Calculated properties

When cubic disodium sulfide (at 6 GPa) is calculated with GGA-PBEsol, the bulk elastic modulus is 54 GPa. Experimentally, Na2S (antifluorite, Fm-3m) at ambient pressure has a bulk modulus of 49.4 GPa.